{"formula": "CoCu4Mo2Nb6Ni3", "sg": "Fmm2", "xc": "HSE06", "remark": "doubtful: it includes the strain energy of another functional's geometry", "energy of mixing from Nb3MoCo2Cu2 and Nb3MoNi2Cu2 in the P4mm structure [meV/atom]": -58.58}